{"formula": "Cr", "sg": "Pm-3n", "xc": "r2SCAN meta-GGA", "permittivity at 633 nm (ε1)": -6.0, "permittivity at 633 nm (ε2)": 43}
{"formula": "K3Np2O5F2", "sg": "Cmcm", "xc": "r²SCAN+U", "net magnetic moment [μB/atom]": 0.08}
{"formula": "Sr2Au4GaSi3", "sg": "P-4m2, #115", "xc": "r2SCAN meta-GGA", "reflectance (450 nm) [%]": 50, "reflectance (550 nm) [%]": 54, "reflectance (633 nm) [%]": 54, "reflectance (650 nm) [%]": 57}
{"formula": "Y4RhGa12", "sg": "Im-3m, #229", "xc": "r2SCAN meta-GGA", "volume [Å³/atom]": 18.4}
{"formula": "Ba2CaBiO6", "sg": "Fm-3m, #225", "xc": "r2SCAN meta-GGA", "unscreened plasma energy of free electrons [eV]": 1.50, "lowest plasmon [eV]": 1.11, "width of clear window above plasmon [eV]": 2.85, "sunlight absorbed by an opaque piece [%]": 83, "daylight through a 10 nm film [%]": 98, "mean interband ε2 from 800 to 2500 nm": 1.2}
{"formula": "MgCdS2", "sg": "P3m1, #156", "xc": "r2SCAN meta-GGA", "gap slope with pressure [meV/GPa]": 34.9, "calculated gap slope with log volume [eV]": -1.96, "calculated least direct gap slope with log volume [eV]": -1.96, "hydrostatic bulk modulus [GPa]": 56.1}
{"formula": "Sc4Sb3", "sg": "C2/m", "xc": "r2SCAN meta-GGA", "electrons per atom (filled shells, Sc 3d)": 1.8, "band centre from the Fermi level (filled shells, Sc 3d) [eV]": -2.01, "electrons per atom (filled shells, Sb 5s)": 1.6, "band centre from the Fermi level (filled shells, Sb 5s) [eV]": -9.78, "electrons per atom (filled shells, Sb 5p)": 4.0, "band centre from the Fermi level (filled shells, Sb 5p) [eV]": -2.97}
{"formula": "ZrNbHgC", "sg": "P-3m1", "xc": "r2SCAN meta-GGA", "states at the Fermi level [per eV per atom]": 0.36}
{"formula": "Ag3Zn2Ga2", "sg": "C2/m, #12", "xc": "r2SCAN meta-GGA", "colour CIELAB (L*)": 90, "colour CIELAB (a*)": 0.00, "colour CIELAB (b*)": 0.00, "colour CIELAB (C*)": 0.00}
{"formula": "GdYCu2O4", "sg": "P-3m1, #164", "case": "155Gd Mössbauer spectroscopy", "xc": "r2SCAN meta-GGA", "isomer shift against a source in SmPd3 (Gd) [mm/s]": 0.53, "quadrupole coupling (Gd) [mm/s]": 10.25, "field gradient Vzz (Gd) [×10²¹ V/m²]": 23.3, "field gradient's asymmetry (Gd)": 0.00}
{"formula": "Mg14AlSi", "sg": "Amm2, #38", "xc": "r2SCAN meta-GGA", "nearest neighbours (Mg–Si) [Å]": 2.98, "nearest neighbours (Mg–Al) [Å]": 2.99, "nearest neighbours (Mg–Mg) [Å]": 3.03}
{"formula": "KYTeSe", "sg": "R3m, #160", "xc": "r²SCAN with spin–orbit coupling", "valence spin splitting [meV]": 0.00, "conduction spin splitting [meV]": 0.00}
{"formula": "Gd(OH)Se", "sg": "P21/m, #11", "xc": "r2SCAN meta-GGA", "distance to the next valence band of its spin [eV]": 0.19}
{"formula": "Zr4Ir2N", "sg": "Fd-3m, #227", "xc": "r2SCAN meta-GGA", "bulk modulus [GPa]": 196}
{"formula": "K3NaTl2Cl6", "sg": "C2/m, #12", "xc": "HSE06 hybrid DFT", "calculated least direct gap [eV]": 4.81, "calculated band gap with spin-orbit coupling [eV]": 4.61, "calculated least direct gap with spin-orbit coupling [eV]": 4.62}
{"formula": "CuAu2", "sg": "C2/m, #12", "xc": "r2SCAN meta-GGA", "volume [Å³/atom]": 15.6}